[r²SCAN on HSE06 geometries] baddeleyite-type HfO2, substitutional Ir on the Hf site, charge +2, spin 3/2, about C1 symmetry (remark: the ground state is unsure): net spin on all the Hf atoms = 0.03 electrons, net spin on all the Ir atoms = 1.54 electrons, net spin on all the O atoms = 1.43 electrons